[MS1] orthorhombic Sr4In2Hg6Sn3Ge5 in Fmm2: calculated band-gap energy = 0.0 eV
[HSE06] monoclinic Sr5N2Se2 in C2/m, biaxial ε∥ = +3%, (001) plane: calculated band-gap energy = 1.5 eV
[PBEsol] ZrNiGe in P4/nmm, at 10 GPa: calculated band-gap energy = 0.0 eV
[GW (G0W0@r2SCAN)] orthorhombic Bi3NbO7 in C2221, biaxial ε∥ = +0.8%, (010) plane: calculated band-gap energy = 3.0 eV